Calculated properties

According to r2SCAN, YZr2RhPt2Zn3 in Amm2 has a unscreened plasma energy of free electrons of 3.61 eV, a least unscreened plasma energy over polarisations of 3.15 eV, a lowest plasmon of 14.48 eV, a sunlight absorbed by an opaque piece of 41 %, a daylight through a 10 nm film of 25 % and a width of hyperbolic range of 0.00 eV. According to r2SCAN, Sc3CoZn2 in P4/mmm has a volume of 17.6 Å³ per atom. According to r2SCAN, Rh6IrCu in C2/m has an interband ε2 (0.5 eV) of 273, an interband ε2 (0.75 eV) of 195, an interband ε2 (1 eV) of 125, an interband ε2 (1.25 eV) of 81, an interband ε2 (1.5 eV) of 54 and an interband ε2 (2 eV) of 31. At the r2SCAN level, LaNiCuZn in R3m, rhombohedral shows a quadrupole coupling size (Ni) of 23.8 MHz, a highest NQR line (Ni) of 11.9 MHz, a field gradient Vzz (Cu) of 7.16 ×10²¹ V/m², a field gradient's asymmetry (Cu) of 0.00, a quadrupole coupling size (Cu) of 38.1 MHz and a highest NQR line (Cu) of 19.0 MHz. At the r2SCAN level, HoAgSn in P63mc, hexagonal shows a states at the Fermi level of 0.12 per eV per atom. According to r2SCAN, β-HfF4 has a hole mass (at 5° from [10−1]) of 3.4 m_e, a hole mass (along b) of 8.2 m_e and a hole mass (at 24° from [101]) of 16 m_e. According to r2SCAN, Y3MgPd12 in P4/mmm has a field gradient Vzz (Mg) of -0.09 ×10²¹ V/m², a field gradient's asymmetry (Mg) of 0.00, a quadrupole coupling size (Mg) of 0.451 MHz and a highest NQR line (Mg) of 0.135 MHz. According to r2SCAN, ZrNi2Si2 in I4/mmm, tetragonal has a reflectance (450 nm) of 41 %, a reflectance (550 nm) of 43 %, a reflectance (633 nm) of 45 % and a reflectance (650 nm) of 45 %.